## BaCuScTe<sub>2</sub>Se (Cmcm)
r²SCAN + SOC results
r2SCAN gap with the coupling: 0.41 eV

## BiScBr<sub>6</sub> (C2)
r²SCAN+rVV10 results
electron effective mass: 13.00 electron masses

## HfRh<sub>3</sub>H (Pm-3m)
DFT-r2SCAN results
calculated band gap with spin-orbit coupling: 0.00 eV

## CrAl<sub>2</sub> (Pnma)
DFT-r2SCAN results
width of hyperbolic range: 0.00 eV
mean interband ε2 from 800 to 2500 nm: 47

## Cu<sub>3</sub>Te<sub>4</sub> (C2/m)
r²SCAN+rVV10 results
unscreened plasma energy of free electrons: 4.03 eV
least unscreened plasma energy over polarisations: 2.56 eV
lowest plasmon: 16.47 eV
plasmonic quality −ε1/ε2 at 633 nm: 0.54
sunlight absorbed by an opaque piece: 42 %
daylight through a 10 nm film: 40 %

## CoCu2RhSc4 (R-3m, rhombohedral)
DFT-r2SCAN results
mean Bader charge (Sc): 1.49 e
mean Bader charge (Co): -1.50 e
mean Bader charge (Rh): -1.98 e
mean Bader charge (Cu): -1.25 e

## HoTiGe (P4/nmm)
DFT-r2SCAN results
mean Bader basin volume (Ho): 18.2 Å³
mean Bader basin volume (Ti): 14.3 Å³
mean Bader basin volume (Ge): 29.5 Å³

## LaHoPdTe<sub>3</sub> (P2<sub>1</sub>/m)
r²SCAN+rVV10 results
reflectance (450 nm): 40 %
reflectance (550 nm): 42 %
reflectance (633 nm): 40 %
reflectance (650 nm): 39 %

## CaLaPt2Zn4 (Amm2)
DFT-r2SCAN results
bulk modulus: 66 GPa

## C<sub>12</sub>H<sub>8</sub>CoN<sub>10</sub> (C2/m)
r²SCAN+rVV10 results
mean Bader basin volume (Co): 8.2 Å³
mean Bader basin volume (C): 10.3 Å³
mean Bader basin volume (N): 15.8 Å³
mean Bader basin volume (H): 5.8 Å³

## Sr5GeBi2 (Pnma)
r²SCAN+rVV10 results
volume: 36.6 Å³ per atom

## NbRhPtZn (I-4m2)
DFT-r2SCAN results
electrons per atom (filled shells, Nb 4d): 4.3
band centre from the Fermi level (filled shells, Nb 4d): -3.41 eV
electrons per atom (filled shells, Rh 4d): 8.4
band centre from the Fermi level (filled shells, Rh 4d): -3.18 eV
electrons per atom (filled shells, Pt 5d): 8.9
band centre from the Fermi level (filled shells, Pt 5d): -4.42 eV

## Cs<sub>4</sub>MgCdPb<sub>2</sub> (C2/m)
DFT-r2SCAN results
hole mass (along b): 1.3 m_e
hole mass (at 19° from [10−1]): 2.0 m_e
hole mass (at 4° from [101]): 2.9 m_e

## Ti2VRu (P4/mmm)
DFT-r2SCAN results
mean Bader charge (Ti): 1.15 e
mean Bader charge (V): -0.16 e
mean Bader charge (Ru): -2.14 e

## Rb2NaRhCl6 (P-3m1)
r²SCAN+rVV10 shifted to the HSE06 gap results
onset of direct absorption at 1 per μm: 3.67 eV
calculated onset above band gap: 0.26 eV
onset of direct absorption at 10 per μm: 4.83 eV
direct absorption at 589 nm: 0.00 per μm
efficiency of an ideal solar cell 0.5 μm thick by direct absorption: 0.7 %

## RbTlF2 (Pmc21)
r²SCAN + SOC results
valence spin splitting: 6 meV
valence spin splitting coefficient α: 0.25 eV Å
conduction spin splitting: 13 meV
conduction spin splitting coefficient α: 0.45 eV Å